When Ge2NbRu3(110) surface in P4/mmm, tetragonal (slab thickness = 4.2 Å) is calculated with r2SCAN+D3(BJ)+SOC, the electron work function is 4.6 eV. We ran TM on a (001) slab of Al4NiSc2Si2 (about 9 Å thick, orientation given in the ordered crystal's axes, with lutetium in place of the outermost scandium) (remark: doubtful: the cell isn't fully relaxed) and found that its electron work function is 2.9 eV. We ran r2SCAN+D3(BJ)-ATM on BiGaHf2Pt2(110) surface in I-42d, tetragonal (slab thickness = 8.9 Å) and found that its electron work function is 4.1 eV. When the (100) surface of BaAg2GaGe in P4/nmm (9.1 Å film) is calculated with HSEsol, the electron work function is 3.6 eV. When the (100) surface of YNi2Al2 in I4/mmm (4.0 Å film) is calculated with LDA, the electron work function is 3.9 eV. We ran HSE06 on the (101) surface of Sc4ZrNi5 in P4/mmm (12.2 Å film) and found that its electron work function is 3.7 eV. We ran r2SCAN on Pt3Zn2(10-11) surface in R-3m, rhombohedral (slab thickness = 7.3 Å) and found that its electron work function is 4.9 eV. We ran r2SCAN on Au3Cu2Zn3(10-10) surface in P-62m, hexagonal (slab thickness = 18.1 Å) (remark: doubtful: the k-mesh, or the interpolation on it, may be too coarse) and found that its electron work function is 4.5 eV. When CaY8(110) surface in I4/mmm, tetragonal (slab thickness = 7.5 Å) is calculated with BEEF-vdW, the electron work function is 3.0 eV. We ran r2SCAN-L on the (110) surface of VIr3In2 in P4/mmm (8.2 Å film) and found that its electron work function is 4.6 eV. When Co3Ni(0001) surface in P6_3/mmc, hexagonal (slab thickness = 7.9 Å) is calculated with r2SCAN, the electron work function is 4.9 eV. When AgMgY2(110) surface in P4/mmm, tetragonal (slab thickness = 7.8 Å) is calculated with HISS, the electron work function is 3.5 eV.